Calculated properties

- V2WP3 [Pmc2_1]: r2SCAN states at Fermi level with spin-orbit coupling 0.44 per eV per atom, cohesive energy with spin-orbit coupling 5.17 eV/atom
- Sr2AuGa4Al3 [P-4m2]: r2SCAN mean Bader charge (Sr) 1.36 e, mean Bader charge (Au) -1.13 e, mean Bader charge (Ga) -1.09 e, mean Bader charge (Al) 0.93 e
- CaRhGe3 [Cmmm]: r2SCAN colour CIELAB (L*) 70, colour CIELAB (a*) 5, colour CIELAB (b*) -2, colour CIELAB (C*) 5
- Ag2ZnSnCl6 [R3]: HSE06 computed band gap 3.72 eV
- Ba5Nd8Mn4O21 [I4/m]: r²SCAN+U Curie Weiss temperature without 4f moments -17 K
- NaCoRuCl6 [C2]: r²SCAN+U hole mass (at 6° from a) 3.0 m_e, hole mass (at 6° from the normal to the ab plane) 4.9 m_e
- Zr3FeSi3 [C2/m]: r2SCAN field gradient Vzz (Fe) 2.10 ×10²¹ V/m², field gradient's asymmetry (Fe) 0.42
- Li3Cu3Ta2S8 [I222]: r²SCAN shifted to the HSE06 gap refractive index at 589 nm (along a) 2.51, refractive index at 589 nm (along b) 2.24, refractive index at 589 nm (along c) 2.41
- Mg2FeWO6 [P1]: r²SCAN+U formation energy -2.43 eV/atom
- CaGaAl [Pnma]: r2SCAN plasma frequency 2.81 eV, rms Fermi velocity 5.30 ×10⁵ m/s, resistivity times mean free path 35.3 ×10⁻¹⁶ Ω m², lowest plasma frequency 2.07 eV, highest plasma frequency 3.12 eV, resistivity times mean free path along best axis 29.7 ×10⁻¹⁶ Ω m²
- BaPt2Ga2 [P2_1/c]: r2SCAN volume 22.9 Å³/atom
- Sr4ZrN4 [P-1]: r2SCAN shear modulus 30.4 GPa, Young's modulus 80.2 GPa, Poisson ratio 0.32, density 4.65 g/cm³, hydrostatic bulk modulus 70.1 GPa, universal anisotropy index 1.5